Computed values

* Y2CoPdAl4 (Amm2): r²SCAN E_form -0.66 eV atom⁻¹
* K2ErYTe4 (P2/m): r2SCAN+rVV10 (remark: 4f levels left out) E_hull 0.0 meV atom⁻¹, crystallographic density D_x 5.07 g/cm³, spin-orbit-corrected formation energy per atom -1.638 eV atom⁻¹
* SrRh2Zn2 (I4/mmm): r²SCAN interband ε_2 at 0.5 eV 95, interband ε_2 at 0.75 eV 47, interband ε_2 at 1 eV 34, interband ε_2 at 1.25 eV 21, interband ε_2 at 1.5 eV 18, interband ε_2 at 2 eV 14
* Ba2Pd2Ga (R-3m): r2SCAN+rVV10 spectral position of the reflectivity minimum 580 nm, reflectance R(λ_dip) 38 %
* Na3LiZr2Se6 (C2/m): r²SCAN rate of change of the band gap with pressure -53.1 meV/GPa, calculated volume deformation potential of the band gap a_V 2.16 eV, calculated direct band gap deformation potential ∂E_g,dir/∂ln V 1.48 eV, bulk modulus 40.6 GPa
* ordered Ba0.75Ca0.25Te (Cmmm): r2SCAN+rVV10 hole effective mass along the b axis 0.60 mₑ, hole mass parallel to the c-axis 0.64 mₑ, m*_h,a 0.67 mₑ
* DyAl (Pm-3m): r²SCAN reflectance at a wavelength of 450 nm 58 %, reflectance at a wavelength of 550 nm 65 %, reflectance at a wavelength of 633 nm 62 %, reflectance at a wavelength of 650 nm 62 %
* Ca3Ag2Si4 (C2/m): r²SCAN ω_p 3.39 eV, square root of the mean-square Fermi velocity 4.99 ×10⁵ m/s, resistivity–mean free path product (ρλ) 23.2 ×10⁻¹⁶ Ω m², minimum plasma frequency 2.10 eV, maximum plasma energy ħω_p 4.58 eV, ρλ product along the best axis 13.7 ×10⁻¹⁶ Ω m²